crystal; space group; case; theory; result
tantalum vanadium sulfide (TaVS5); P2/m, #10; at 4 GPa; DFT-PBE; D(E) averaged from about 0.4 eV below to about 0.4 eV above E_F 0.468 states/eV per atom
Ge3SiTi2; Pc, #7; -; DFT-PBEsol; "D(E) averaged from about 0.4 eV below to about 0.4 eV above E_F 0.355 states/eV per atom; relative energy E_rel (reference: C2 ordering) -3.453 meV atom⁻¹"
cobalt rhodium nickel phosphide (Co2RhNiP2); P-62m, #189; at 10 GPa; DFT-PBE; largest local magnetic moment (spin contribution) 0.177 μB
gallium indium phosphide (Ga2InP3); P3m1, #156; -; GW (G₀W₀@PBE); theoretical bandgap 1.66 eV